Li3VO4 in P-43m by HSE06+BSE -> binding energy E_b of the lowest-energy direct exciton 2.440 eV, optical gap (lowest bright exciton) 3.414 eV, index of refraction at 589 nm (excitons included) 1.865
ordered AgIn₀.₅Al₀.₅Se₀.₅S₁.₅ in P1 by DFT-LDA -> formation energy from the elements -0.61 eV/atom
Mg2STe in R3m, +3% biaxial strain in the (0001) plane by PET-MAD-S 1.6 (machine-learned potential) -> cell volume per atom 28.8 Å³/atom
ordered Si₀.₂₅Ge₀.₇₅O₂ in P4̄, (001)-plane biaxial strain: -2.4% by hybrid DFT (HSE06) -> min. optical phonon freq. at Γ (imag. as negative) 44.95 cm^-1
alpha-AlAgO₂, (0001)-plane biaxial strain: +0.8% by rVV10 -> strain energy E_s 1.383 meV atom⁻¹, mean in-plane stress (negative in compression) 2.695 GPa
K2PbF2Cl2 in I4/mmm by hybrid DFT (HSE06) (remark: without LO-TO splitting) -> maximum zone-center phonon frequency (no LO-TO splitting) 197 cm^-1
KLiSnS2 in C2/m by r2SCAN+D3(BJ)-ATM (remark: doubtful: it includes the strain energy of another functional's geometry) -> formation energy from the elements -1.15 eV/atom
AgO₂F₆ in P1̄, external pressure of 1 GPa by rVV10 -> net magnetic moment μ 0.11 μB per atom
Ta2GaC in R-3m by PET-MAD-S 1.6 (machine-learned potential) -> incompressibility 170 GPa
ordered NaSn₀.₅Ge₀.₅Cl₃ in R3, at the lattice parameters of Na₂SnGeBr₆ by hybrid DFT (HSE06) (remark: doubtful: a control may not isolate what it is meant to, or may not be quite as described) -> theoretical VBM–CBM gap 5.18 eV
OsMn₂Si in Pmmm by DFT (r2SCAN) (remark: doubtful) -> theoretical VBM–CBM gap 0.00 eV
RbHS in Cmcm, (001)-plane biaxial strain: +1% by DFT-LDA -> theoretical VBM–CBM gap 2.88 eV